First-principles data

* lone Co adatom on 3% biaxially compressed Ir(111): r2SCAN+rVV10 d_min(adatom–Ir) at the saddle point of the lowest-energy hopping path 2.40 angstrom, adatom z coordinate at the saddle point of the easiest hop, with the clean surface's topmost atom at z = 0 1.99 angstrom, Bader charge at the saddle point of the lowest-barrier hop 0.51 e, absolute Hirshfeld spin moment of the adatom at the saddle point of the easiest hop 2.24 μ_B